Calculations on Y₃Ag₂Ga (No. 123) with PET-OMat-S (machine-learned potential) yield a stiffness matrix element C44 of 37.69 GPa, a VRH Poisson's ratio of 0.303, a longitudinal sound velocity v_l (polycrystalline) of 3.996 km s⁻¹, a transverse sound velocity v_t of the polycrystalline aggregate of 2.124 km s⁻¹ and a Θ_D (elastic) of 245.8 K.

Calculations on MgAlAsO (No. 29) with DFT (r2SCAN) yield a ΔH_f of -1.63 eV atom⁻¹.

Calculations on ordered Pd₄AuAl₀.₅In₀.₅ (No. 2) with optB88-vdW (remark: doubtful: it includes the strain energy of another functional's geometry) yield a ΔE_mix vs. C2/m Pd₄AuIn and C2/m Pd₄AuAl of 4.686 meV atom⁻¹.

With MACE-MPA-0 (machine-learned potential), we obtain for InGa2SbAs4 (Pmm2) (remark: without LO-TO splitting) a highest-frequency Γ mode without LO–TO splitting of 232 cm-1.

With r²SCAN0, we obtain for CdHg₂Te₃ (No. 36) an average volume per atom of 34.7 Å³/atom.

Calculations on Rh₄As₄SO₃ (No. 8) with MACE-MPA-0 (machine-learned potential) yield an average volume per atom of 15.5 Å³/atom.

Calculations on ordered Mg₀.₅Hg₀.₅O (No. 15) with SevenNet-0 (machine-learned potential) yield an average volume per atom of 13.5 Å³/atom.

With B3LYP, we obtain for ordered In₀.₆Ga₀.₂Al₀.₂N (No. 160) (under biaxial strain of -1.5% in the (101̄0) plane) a calculated direct band gap of 1.638 eV, a strain energy per atom of 5.874 meV atom⁻¹ and a mean in-plane stress (negative in compression) of -4.536 GPa.

When unstrained MnPt3 (Cu3Au type, Pm-3m) is measured, the saturation moment per atom is 1.03 μB (77 K). Calculations on Cu3Au-type MnPt₃ (ε_biax = +2% in the (111) plane, all other strains zero) with PBEsol+SOC yield a magnetization M of 1.05 μ_B/atom.

Calculations on YVS4 (P-1) with rVV10 yield a wavenumber of the lowest-lying optical phonon at the Brillouin zone centre (negative if imaginary) of 76.00 cm-1.

Calculations on infinite-layer SrCuO₂ (+2.25% [110]/[001] shear strain) with r²SCAN+rVV10 yield an electronic density of states near the Fermi level (within about 0.2 eV) of 0.173 states/eV per atom and an average Fermi velocity of 6.950 10⁵ m/s.

Calculations on ordered GaAs₀.₂₅P₀.₂₅Sb₀.₅ (No. 82) with DFT (LDA) yield a compression modulus of 67 GPa.

With r²SCAN+D3(BJ), we obtain for AgAlO2 (P63/mmc) (+1.5% biaxial strain in the (11-20) plane, other dimensions held) a wavenumber of the lowest-lying optical phonon at the Brillouin zone centre (negative if imaginary) of 54.22 cm-1, a ⟨ε_∞⟩ of 5.343 and an orientationally averaged refractive index in the long-wavelength limit of 2.312.

Calculations on FeGaGe (No. 129) with DFT (LDA) yield an electronic density of states near the Fermi level (within about 0.4 eV) of 0.603 states/eV per atom.

With DFT (LDA), we obtain for La2Rh (R-3m) (-2.4% biaxial strain in the (0001) plane) (remark: doubtful: it relaxed to a cell whose proportions differ from the given one's by over 8%) an electronic density of states near the Fermi level (within about 0.2 eV) of 1.012 states/eV per atom, an average Fermi velocity of 3.943 10⁵ m/s, a strain energy per atom of 5.759 meV atom⁻¹ and a mean in-plane stress (negative in compression) of -1.227 GPa.

With hybrid DFT (HSE06), we obtain for germanium ditelluride (GeTe₂) (No. 164) an electronic density of states near the Fermi level (within about 0.4 eV) of 0.519 states/eV per atom.

Calculations on CsRbH2Br4 (I422) with PET-OMat-S (machine-learned potential) yield a compression modulus of 9 GPa.

With DFT (r2SCAN), we obtain for ordered SrCaMgAs₁.₅P₀.₅ (No. 8) a ΔH_f of -1.29 eV atom⁻¹.

Measurements on unstrained SiC (4H, P63mc) find a band gap of 3.26 eV (below 5 K). Calculations on 4H-silicon carbide (ε_biax = +3% in the (101̄0) plane, all other strains zero) with GFN1-xTB (tight binding) yield a calculated E_gap of 2.25 eV.

Calculations on Sr₂P (No. 141) with hybrid DFT (HSE06) yield an electronic density of states near the Fermi level (within about 0.2 eV) of 0.635 states/eV per atom.

With mBEEF, we obtain for B2 PdIn (-0.8% axial strain in the [110] direction) an average volume per atom of 17.2 Å³/atom.

With DFT (PBEsol), we obtain for In₃B₂P₂Sb₃ (No. 160) a calculated E_gap of 0.00 eV.

With DFT (r2SCAN), we obtain for Ca₃PbF₈ (No. 221) (under biaxial strain of -0.8% in the (001) plane) a wavenumber of the lowest-lying optical phonon at the Brillouin zone centre (negative if imaginary) of 107.3 cm-1, a ⟨ε_∞⟩ of 2.462, an orientationally averaged refractive index in the long-wavelength limit of 1.569 and a signed birefringence (n_ε − n_ω) of 0.005.

With GFN1-xTB (tight binding), we obtain for NbWSSe₃ (No. 156) an average volume per atom of 17.8 Å³/atom.

Calculations on AuZn₅ (No. 189) with BEEF-vdW yield a ΔH_f of -0.08 eV atom⁻¹.

With DFT (LDA), we obtain for In2Al5P3As4 (R3m) (-3% uniaxial strain along [0001]) an average volume per atom of 22.3 Å³/atom.

In experiments on unstrained Ga2Se3 (β, Cc), the band gap is 1.98 eV (300 K, electrical). Calculations on beta-digallium triselenide (No. 9) (under biaxial strain of +1.5% in the (010) plane) with PBEsol+D3 yield a calculated direct band gap of 0.980 eV.

With hybrid DFT (HSE06), we obtain for Nb₄Mo₃Pt (No. 47) (ε_biax = +4.5% in the (001) plane, all other strains zero) an electronic density of states near the Fermi level (within about 0.2 eV) of 0.508 states/eV per atom, a strain energy per atom of 98.17 meV atom⁻¹ and a mean in-plane stress (negative in compression) of 19.08 GPa.

Calculations on CsRbNa4Cu2S4 (Cmmm) with optB86b-vdW yield an average volume per atom of 27.3 Å³/atom.

Calculations on Au2In2SnSb (R3m) with DFT (PBEsol) yield a stiffness matrix element C33 of 89.29 GPa, a stiffness matrix element C44 of 11.06 GPa, a ħω_p (directional average) of 5.753 eV, an in-plane Drude plasma frequency of 5.835 eV, a c-axis Drude plasma frequency of 5.586 eV and a product of resistivity and electron mean free path, averaged over directions of 14.46 10⁻¹⁶ Ω m².

Calculations on HfTaW (Imma) with DFT (r2SCAN) yield an electronic density of states near the Fermi level (within about 0.2 eV) of 1.165 states/eV per atom, a ħω_p (directional average) of 4.436 eV and a product of resistivity and electron mean free path, averaged over directions of 9.830 10⁻¹⁶ Ω m².

Calculations on AlAsGeSe (P3m1) (on the lattice of AlAsSiSe) with HSE06+D3 (remark: without LO-TO splitting) yield a highest-frequency Γ mode without LO–TO splitting of 432 cm-1.